Calculated properties

* AlFe<sub>14</sub>Si (P4/mmm): DFT (r2SCAN) cell volume per atom 11.9 A^3/atom
* Li4V5O10 (P1): r2SCAN+U max. atomic moment 1.46 μB, saturation magnetisation μ_0M_s 0.07 T, energy change from FM to the most stable non-FM ordering -26 meV per magnetic atom